Within AM05, FeCoPt2 (I-4m2, No. 119) (at the lattice parameters of FeCoNi2) is found to have a magnetization M of 1.04 μB per atom.
Within GGA-PBEsol, MnSe (P63/mmc) (+2.4% biaxial strain in the (11-20) plane) (remark: not the ground state) is found to have a magnetization M of 2.02 μB per atom.
Within GGA-PBE, GaVCSn (P3m1, No. 156) is found to have a magnetization M of 0.06 μB per atom.
Within GGA-PBEsol, MnNi2O4 (Fd-3m) (remark: not the ground state) is found to have a magnetization M of 0.14 μB per atom.
Within GGA-PBE, manganese gallium nitride (Pm-3m, No. 221) (+3.6% shear deformation between [110] and [001]) is found to have a magnetization M of 0.59 μB per atom.
A sheet of CdMnCl4 (-2% uniaxial strain in its plane, at right angles to a shortest lattice vector) was studied in PBE+U, where its magnetization M equals 0.83 μB per atom.
Within r²SCAN, Ca2TiMnO6 (Fm-3m, No. 225) (remark: not the ground state) is found to have a magnetization M of 0.30 μB per atom.
NbCo2Pt (P4/mmm, No. 123) (uniaxial strain ε = +1% along [110]) was studied in GGA-PBEsol, where its magnetization M equals 0.18 μB per atom.
Within PBE+U, MgCuO2 (P3m1, No. 156) (P3m1 chemical order, 25% hetero-pairs) is found to have a magnetization M of 0.25 μB per atom.
Within r²SCAN, FePdNi2 (R3m) is found to have a magnetization M of 1.20 μB per atom.
Mn2Se3 (R-3c) (on the lattice of Mn2S3) was studied in GGA-PBEsol, where its magnetization M equals 0.00 μB per atom.
MoReS3Se (P3m1) was studied in LDA, where its magnetization M equals 0.00 μB per atom.
Tm4CdHgS8 (F-43m, No. 216) was studied in LDA, where its magnetization M equals 0.53 μB per atom.
AuNiO2 (P63/mmc, No. 194) was studied in r²SCAN, where its magnetization M equals 0.25 μB per atom.
Within r²SCAN, MgBi2CrO6 (R3, No. 146) is found to have a magnetization M of 0.20 μB per atom.
Within GGA-PBEsol, Mg14CuMnO16 (P4/mmm) is found to have a magnetization M of 0.13 μB per atom.